Q: What does r²SCAN give for interstitial Co in amorphous Zn2SiO4 (charge 0, mean over cells' lowest sites) (remark: a learned potential made the glass; charge or spin leaves the guest in some cells)?
A: The Bader partial charge of cobalt is 1.18 e and the total magnetization is 3 μ_B.